DFT results

We ran DFT-r2SCAN on CrTaO4 (I41md) and found that its magnetization M is 0.00 μB/atom.

We ran DFT-r2SCAN on SrCaP2 (P-62m, No. 189) and found that its cell volume per atom is 26.3 Å3/atom.